Computed values

formula & symmetry & case & measured & functional & remark & result \\
\hline
Zr$_5$C$_4$N & R$\bar{3}$m, rhombohedral & neutral missing N atom & - & r2SCAN & - & change of the net moment by a vacancy 0.00 μB \\
VAlAc$_2$O$_6$ & I4/mmm, tetragonal & - & - & HSE06 & - & calculated least direct gap 2.65 eV; density 8.76 g/cm³; energy above competing phases 6 meV/atom \\
HgPdF6 & R-3 & - & - & r²SCAN+rVV10 & - & net magnetic moment 0.00 μB/atom \\
Y$_{27}$Ge$_{53}$ & C2, monoclinic & - & - & LDA & - & mean surface energy of the equilibrium shape 0.57 J/m²; share of the equilibrium shape on its main form of face 65 %; flatness of the equilibrium shape 3.43; elongation of the equilibrium shape 1.01; formation energy of a 5 nm particle -0.571 eV per atom \\
Y2ThNi2 & C2/m & - & - & r2SCAN & - & formation energy -0.32 eV/atom \\
SiC & Pnma, orthorhombic & - & SiC (α, wurtzite, P63mc): electron mass = 0.6 m_e & r²SCAN, without spin-orbit coupling, over all directions & - & mean electron effective mass 0.38 m_e \\
AlCo$_2$Nd$_2$ & P4/mbm, tetragonal & - & - & r2SCAN & 4f moments left out & largest atomic moment 1.43 μB; magnetisation 0.00 T; size of the spin polarisation at Fermi level 0.00 %; lead of parallel spins over the best other order -42 meV per magnetic atom \\
BeTm$_2$O$_4$ & Pnma, orthorhombic & - & - & r2SCAN & - & volume 12.3 Å³/atom \\
Cu$_3$As & P6$_3$/mmc, hexagonal & (11$\bar{2}$0) slab & - & r²SCAN+rVV10 & perhaps lowered by a distortion & surface energy 1.08 J/m2 \\
Nb$_2$B & I4/mcm, tetragonal & (001) slab & - & r2SCAN & - & surface energy 2.71 J/m2 \\
Co$_3$La$_4$Si$_3$ & Amm2, orthorhombic & - & - & r2SCAN & the magnetic order is undecided & net magnetic moment 0.01 μB/atom \\
In$_2$RbTe$_4$ & Cmce, orthorhombic & - & - & r²SCAN+rVV10 & - & volume 37.2 Å³/atom \\
RhIn$_3$O$_6$ & Ia$\bar{3}$, cubic & (111) slab & - & r2SCAN & - & surface energy 1.18 J/m2 \\
SnPdTa$_6$ & Pmma, orthorhombic & - & - & r2SCAN & - & formation energy -0.03 eV/atom \\
InClF₂ & C222₁ & - & - & r2SCAN & - & density 4.55 g/cm³; energy above competing phases 30 meV/atom; cohesive energy 3.65 eV/atom \\
CsSi$_3$P$_2$ & Cmc2$_1$, orthorhombic & - & - & r²SCAN+rVV10 & - & bulk modulus 50 GPa \\
wurtzite-derived TiZnN$_2$ & - & - & - & r2SCAN & - & density 4.90 g/cm³; energy above competing phases -57 meV/atom; cohesive energy 5.00 eV/atom \\
Hf$_2$Eu$_2$O$_7$ pyrochlore & - & ion: H, by: interstitial, directions: 1 & - & HSE06 (on a learned potential's structures, which DFT didn't relax again where its forces were small, with any size correction from that potential's own relaxations, and in HSE06's lattice) & - & migration barrier for interstitial H along the easiest path, by HSE06 0.39 eV \\
Sn$_2$MgLiNaSe$_4$ & R3m, rhombohedral & - & - & r²SCAN+rVV10 & - & shear modulus 20 GPa; Young's modulus 52 GPa \\
Nd$_{2}$AlN$_{3}$ & C2/c, No. 15 & neutral missing N atom & - & r2SCAN & 4f moments left out & change of the net moment by a vacancy 0.00 μB \\
Zn$_7$GeS$_8$H$_8$Cl$_8$ & P1, triclinic & - & - & r2SCAN & - & calculated band gap 3.81 eV \\
Mn$_2$SbTe & I$\bar{4}$2d, tetragonal & - & - & r2SCAN & - & net magnetic moment 2.25 μB/atom \\
AlCd$_2$Pt$_5$Si$_7$ & P3m1, trigonal & - & - & r2SCAN & - & shear modulus 25 GPa; Young's modulus 71 GPa \\
BiPd$_3$ & Pmma, orthorhombic & - & - & r2SCAN & - & volume 17.3 Å³/atom \\